Simulation summary

## scandium-doped Hf0.25Zr0.75O2 in the polar Pca2_1 phase, Sc on 12.5% of cation sites with compensating V_O on 3.12% of O sites, stress-free, single Zr21Hf7Sc4O62 special quasirandom structure, collective polarization reversal through the nonpolar tetragonal intermediate
r2SCAN+rVV10 results
mean travel of the anions relative to the cations: 0.452 Å
effective charge of an anion over its travel: -1.97 e

## Mg and Zr co-doped wurtzite AlN (8.33% and 8.33% of cation sites, respectively), (0001) thin film, in-plane biaxial strain +3%, one Al40Mg4Zr4N48 quasirandom supercell, homogeneous ferroelectric switching along the path through the planar h-BN-like configuration
r2SCAN+rVV10 results
mean travel of the anions relative to the cations: 0.983 Å
effective charge of an anion over its travel: -3.06 e

## polar orthorhombic (Pca21) Hf0.5Zr0.5O2 with La on 3.12% of the cation sites and P on 3.12% of the cation sites, zero external stress, single Hf15Zr15LaPO64 SQS cell, concerted ferroelectric switching by O migration across the cation layers via Pbcm
r2SCAN+rVV10 results
mean travel of the anions relative to the cations: 0.755 Å
effective charge of an anion over its travel: -2.05 e

## Zn and Hf co-doped wurtzite Al0.67Sc0.33N (2.08% and 2.08% of cation sites, respectively), cell relaxed to zero stress, single Al30Sc16HfZnN48 SQS, all units switched together via the layered hexagonal phase
r2SCAN+rVV10 results
mean travel of the anions relative to the cations: 1.030 Å
effective charge of an anion over its travel: -3.03 e

## gadolinium-doped HfO2 in the polar Pca2_1 phase, Gd on 6.25% of cation sites with compensating V_O on 1.56% of O sites, (001)-oriented film at -1% epitaxial strain, biaxial, one Hf30Gd2O63 special quasirandom structure, uniform switching in which polar layers become spacers and vice versa
r2SCAN+rVV10 results
mean travel of the anions relative to the cations: 0.555 Å
effective charge of an anion over its travel: -1.98 e

## strontium-doped Hf0.5Zr0.5O2 in the polar Pca2_1 phase, Sr on 3.12% of cation sites with compensating V_O on 1.56% of O sites, (111) film, +3% biaxial strain, Zr16Hf15SrO63 SQS cell, homogeneous polarization switching via Pbcm with O crossing the cation planes
r2SCAN+rVV10 results
mean travel of the anions relative to the cations: 0.798 Å
effective charge of an anion over its travel: -2.03 e

## polar orthorhombic (Pca21) HfO2 with Mg on 6.25% of the cation sites and Nb on 12.5% of the cation sites, stress-free, one quasi-random Hf26Nb4Mg2O64 cell, uniform polarization reversal through the tetragonal structure
r2SCAN+rVV10 results
remark: the tetragonal structure is distorted
mean travel of the anions relative to the cations: 0.555 Å
effective charge of an anion over its travel: -1.96 e

## strontium-doped HfO2 in the polar Pca2_1 phase, Sr on 6.25% of cation sites with compensating V_O on 3.12% of O sites, (111) epitaxial film, biaxial strain of 0%, alloy modelled by one Hf30Sr2O62 SQS, spatially uniform switching via a tetragonal structure
r2SCAN+rVV10 results
remark: the tetragonal structure is distorted
mean travel of the anions relative to the cations: 0.461 Å
effective charge of an anion over its travel: -1.95 e

## polar orthorhombic (Pca21) ZrO2 with Sn on 6.25% of the cation sites, (111) film, +2% biaxial strain, Zr30Sn2O64 SQS cell, homogeneous polarization switching via Pbcm with O crossing the cation planes
r2SCAN+rVV10 results
mean travel of the anions relative to the cations: 0.788 Å
effective charge of an anion over its travel: -2.04 e

## gadolinium-doped Hf0.5Zr0.5O2 in the polar Pca2_1 phase, Gd on 12.5% of cation sites with compensating V_O on 3.12% of O sites, (111) film, 0% biaxial strain, Hf14Zr14Gd4O62 SQS cell, homogeneous polarization switching via Pbcm with O crossing the cation planes
r2SCAN+rVV10 results
mean travel of the anions relative to the cations: 0.773 Å
effective charge of an anion over its travel: -2.01 e

## gadolinium-doped Hf0.5Zr0.5O2 in the polar Pca2_1 phase, Gd on 6.25% of cation sites with compensating V_O on 1.56% of O sites, (001)-oriented film at +2% epitaxial strain, biaxial, one Hf15Zr15Gd2O63 special quasirandom structure, uniform switching in which polar layers become spacers and vice versa
r2SCAN+rVV10 results
mean travel of the anions relative to the cations: 0.484 Å
effective charge of an anion over its travel: -1.87 e

## wurtzite GaN with Sr on 8.33% of the cation sites and Hf on 8.33% of the cation sites, stress-free, one quasi-random Ga40Sr4Hf4N48 cell, uniform polarization reversal through the layered hexagonal structure
r2SCAN+rVV10 results
mean travel of the anions relative to the cations: 1.255 Å
effective charge of an anion over its travel: -3.00 e

## beryllium-doped ZrO2 in the polar Pca2_1 phase, Be on 3.12% of cation sites with compensating V_O on 1.56% of O sites, (001) film, 0% biaxial strain, Zr31BeO63 SQS cell, homogeneous polarization switching via Pbcm with O crossing the cation planes
r2SCAN+rVV10 results
mean travel of the anions relative to the cations: 0.750 Å
effective charge of an anion over its travel: -2.02 e

## polar orthorhombic (Pca21) Hf0.5Zr0.5O2 with Y on 6.25% of the cation sites and P on 6.25% of the cation sites, zero external stress, single Hf14Zr14Y2P2O64 SQS cell, concerted ferroelectric switching by O migration across the cation layers via Pbcm
r2SCAN+rVV10 results
mean travel of the anions relative to the cations: 0.842 Å
effective charge of an anion over its travel: -2.05 e

## polar orthorhombic (Pca21) Hf0.5Zr0.5O2 with Sc on 12.5% of the cation sites and compensating vacancies on 3.12% of the O sites, (111) film at +2% biaxial strain, one quasi-random Hf14Zr14Sc4O62 cell, uniform polarization reversal through the tetragonal structure
r2SCAN+rVV10 results
remark: the polar phase is strongly distorted
mean travel of the anions relative to the cations: 0.391 Å
effective charge of an anion over its travel: -1.95 e

## polar orthorhombic (Pca21) HfO2 with Y on 6.25% of the cation sites and V on 6.25% of the cation sites, stress-free, one quasi-random Hf28Y2V2O64 cell, uniform polarization reversal with the polar and spacer layers swapping roles
r2SCAN+rVV10 results
mean travel of the anions relative to the cations: 0.499 Å
effective charge of an anion over its travel: -1.93 e

## ZrO2 in the polar orthorhombic Pca2_1 phase, (011)-oriented film under -3% epitaxial (biaxial) strain, coherent switching by the shift-across (SA) path through Pbcm
r2SCAN+rVV10 results
mean travel of the anions relative to the cations: 0.659 Å
effective charge of an anion over its travel: -1.99 e

## wurtzite GaN with Zn on 16.7% of the cation sites and Si on 16.7% of the cation sites, (0001) film at +2% biaxial strain, one quasi-random Ga32Zn8Si8N48 cell, uniform polarization reversal through the layered hexagonal structure
r2SCAN+rVV10 results
mean travel of the anions relative to the cations: 1.208 Å
effective charge of an anion over its travel: -3.04 e

## polar orthorhombic (Pca21) Hf0.5Zr0.5O2 with Ca on 3.12% of the cation sites and Ta on 6.25% of the cation sites, stress-free, single Zr15Hf14Ta2CaO64 special quasirandom structure, collective polarization reversal through the nonpolar tetragonal intermediate
r2SCAN+rVV10 results
mean travel of the anions relative to the cations: 0.575 Å
effective charge of an anion over its travel: -1.96 e

## polar orthorhombic (Pca21) ZrO2 with La on 6.25% of the cation sites and Nb on 6.25% of the cation sites, (001) film at +2% biaxial strain, one quasi-random Zr28La2Nb2O64 cell, uniform polarization reversal with the polar and spacer layers swapping roles
r2SCAN+rVV10 results
mean travel of the anions relative to the cations: 0.491 Å
effective charge of an anion over its travel: -1.89 e

## erbium-doped HfO2 in the polar Pca2_1 phase, Er on 6.25% of cation sites with compensating V_O on 1.56% of O sites, (111) epitaxial film, biaxial strain of 0%, alloy modelled by one Hf30Er2O63 SQS, spatially uniform switching via a tetragonal structure
r2SCAN+rVV10 results
mean travel of the anions relative to the cations: 0.539 Å
effective charge of an anion over its travel: -1.94 e

## polar orthorhombic (Pca21) HfO2 with Al on 6.25% of the cation sites, Gd on 6.25% of the cation sites and compensating vacancies on 3.12% of the O sites, stress-free, one quasi-random Hf28Al2Gd2O62 cell, uniform polarization reversal with oxygen crossing the cation planes, through Pbcm
r2SCAN+rVV10 results
remark: the polar phase is strongly distorted
mean travel of the anions relative to the cations: 0.909 Å
effective charge of an anion over its travel: -2.01 e

## polar orthorhombic (Pca21) Hf0.25Zr0.75O2 with Sr on 3.12% of the cation sites and compensating vacancies on 1.56% of the O sites, stress-free, one quasi-random Zr24Hf7SrO63 cell, uniform polarization reversal with the polar and spacer layers swapping roles
r2SCAN+rVV10 results
mean travel of the anions relative to the cations: 0.536 Å
effective charge of an anion over its travel: -1.96 e

## polar orthorhombic (Pca21) HfO2 with Ca on 3.12% of the cation sites and Nb on 6.25% of the cation sites, stress-free, single Hf29Nb2CaO64 special quasirandom structure, collective polarization reversal through the nonpolar tetragonal intermediate
r2SCAN+rVV10 results
mean travel of the anions relative to the cations: 0.574 Å
effective charge of an anion over its travel: -1.96 e